Within hybrid DFT (HSE06), an Y substitutional on Al complexed with an O vacancy (YAl–VO) in α-Al₂O₃ (space group R3̄c) (total magnetic moment 1 μB for q = +3 and 0 μB for q = +2) (remark: such barriers missed their lab check, and real ones can be far lower) is found to have a classical barrier for hole capture at charge state +2 (configuration-coordinate diagram) of 0.24 eV.
Within DFT (r2SCAN), a Be substitutional on Ga complexed with a Ca substitutional on Ga (BeGa–CaGa) in wurtzite GaN (space group P6₃mc) (total magnetic moment 0 μB for q = 0 and 1 μB for q = -1) (remark: one vibration describes it poorly; from an extrapolated curve; such barriers missed their lab check, and real ones can be far lower) is found to have a classical barrier for hole capture at charge state -1 (configuration-coordinate diagram) of 0.41 eV.